Computed values

When substitutional bismuth on the selenium site (next to 1 Mo and 2 W) in orthorhombic W2TiMoSe8 (Pmm2, #25) (site fraction 1/16) is calculated with HSE06, the DOS near E$_{F}$ (about ±0.4 eV) is 0.268 states/eV per atom.